First-principles data

| Formula | Space group | Functional | Long-wavelength limit of the optical refractive index n∞ | High-frequency dielectric constant | Optical constant n at 589 nm | Long-wavelength refractive-index anisotropy | Birefringence at a wavelength of 589 nm | Constringence |
|---|---|---|---|---|---|---|---|---|
| RbThBS4 | P21/m | r2SCAN shifted to the HSE06 gap | 2.27 | 5.16 | 2.38 | 0.131 | 0.168 | 16 |